Computed values

Task: estimate the r2SCAN meta-GGA result for the (001) surface of monoclinic hafnium(IV) oxide (P2_1/c) (10.6 Å thick) (remark: doubtful: it includes the strain energy of another functional's geometry).
Answer: specific surface energy 1.69 J m⁻²

Task: estimate the PBE+D4 result for the (010) surface of orthorhombic SrCaSi (Pnma) (9.8 Å thick) (remark: doubtful: it includes the strain energy of another functional's geometry).
Answer: specific surface energy 0.77 J m⁻²

Task: estimate the r²SCAN+D3(BJ) result for the (100) surface of tetragonal KLaHf2O6 (I-42m) (8.5 Å thick).
Answer: specific surface energy 1.50 J m⁻²

Q: What does MS2 give for the (100) surface of tetragonal Ga2AlNAs2 (I-4m2) (3.7 Å thick) (remark: doubtful: it includes the strain energy of another functional's geometry)?
A: The specific surface energy is 0.61 J m⁻².